At the r2SCAN+rVV10 level, CaSb (P-62m) shows a luminous transmittance T_lum for a 10 nm thin film of 54 %.
According to r2SCAN meta-GGA, PtSe₂ (Cmcm, no. 63) has a luminous transmittance T_lum for a 10 nm thin film of 20 %.
At the r2SCAN+rVV10 level, Ag₂SrSb₂ (P4/nmm, no. 129) shows a luminous transmittance T_lum for a 10 nm thin film of 40 %.
At the r2SCAN meta-GGA level, IrBa₃C₄ (C2/m, no. 12) shows a luminous transmittance T_lum for a 10 nm thin film of 44 %.
According to r2SCAN meta-GGA, Sc₄PbC₂Bi (P6̄m2, no. 187) has a luminous transmittance T_lum for a 10 nm thin film of 29 %.
At the r2SCAN meta-GGA level, BaSi3 (P63/mmc) shows a luminous transmittance T_lum for a 10 nm thin film of 25 %.
At the r2SCAN+rVV10 level, Bi₂Ag₆Ba (P4/mmm, no. 123) shows a luminous transmittance T_lum for a 10 nm thin film of 35 %.
At the r2SCAN meta-GGA level, Mg2AgGe2 (P4/mbm) shows a luminous transmittance T_lum for a 10 nm thin film of 32 %.
According to r2SCAN meta-GGA, Sc₄SnC₂Bi (P6̄m2, no. 187) has a luminous transmittance T_lum for a 10 nm thin film of 29 %.
At the r2SCAN+rVV10 level, BaAuF (Cmcm) shows a luminous transmittance T_lum for a 10 nm thin film of 60 %.
At the r2SCAN meta-GGA level, BiIrCa₂N (P4/mmm, no. 123) shows a luminous transmittance T_lum for a 10 nm thin film of 44 %.
At the r2SCAN+rVV10 level, BaPdAs (P-6m2) shows a luminous transmittance T_lum for a 10 nm thin film of 40 %.